Simulation summary

1. Si₃P₄ [P31c, No. 159]: DFT-PBEsol formation enthalpy 0.0 eV per atom